Calculated properties

formula; space group; method; remark; energy of the lowest-lying plasmon mode for the most conducting or the mean polarization [eV]
Th4GeTeSe2; P4/mmm; r²SCAN+rVV10, for the best-conducting or the mean polarisation; above a zero of ε1 at 2.11 eV that is too damped to count; 13.10